Computed values

| compound | space group | system | functional | mean nearest-neighbour (NN) spacing [angstrom] | z_max − z_min of the slab's atomic positions [angstrom] | shortest nearest-neighbor distance [angstrom] |
|---|---|---|---|---|---|---|
| Cu2ZnCl4(101) surface | I-42m | 9.5 Å film | HSE06 | 2.273 | 8.555 | 2.229 |